r²SCAN+rVV10 gives H2S on an unpassivated rutile GeO2(110) surface (coverage 0.93 per nm², reacted: split into SH (on Ge) and H (on O), 1 S-H bond opened) a shortest bond from adsorbate S to surface Ge of 2.29 Å, a shortest bond from adsorbate H to surface O of 1.00 Å and a shortest hydrogen bond (O-H···S, from the surface's H to the acceptor) of 2.18 Å.